r2SCAN predicts that PbMgHgF6 (space group P-31c) has a F 2p electron count per atom (filled states) of 5.7 and a centre of gravity of the occupied F 2p states with respect to the top of the valence band of -2.79 eV.

r2SCAN predicts that Y4Pd3Al (space group Pmm2, no. 25) has an Y 4d electron count per atom (filled states) of 1.9, a centre of gravity of the occupied Y 4d states with respect to the Fermi energy of -2.07 eV, a Pd 4d electron count per atom (filled states) of 9.3, a centre of gravity of the occupied Pd 4d states with respect to the Fermi energy of -3.46 eV, an Al 3p electron count per atom (filled states) of 2.4 and a centre of gravity of the occupied Al 3p states with respect to the Fermi energy of -1.90 eV.

r2SCAN predicts that Mg4RuPtGe2 (space group P-6m2, no. 187) has a Ge 4p electron count per atom (filled states) of 3.5 and a centre of gravity of the occupied Ge 4p states with respect to the Fermi energy of -3.41 eV.

r2SCAN predicts that Hf3Zr5N8 (space group R-3m, no. 166) has a Hf 5d electron count per atom (filled states) of 2.3, a centre of gravity of the occupied Hf 5d states with respect to the Fermi energy of -4.88 eV, a Zr 4d electron count per atom (filled states) of 2.5, a centre of gravity of the occupied Zr 4d states with respect to the Fermi energy of -4.20 eV, a N 2p electron count per atom (filled states) of 4.1 and a centre of gravity of the occupied N 2p states with respect to the Fermi energy of -5.55 eV.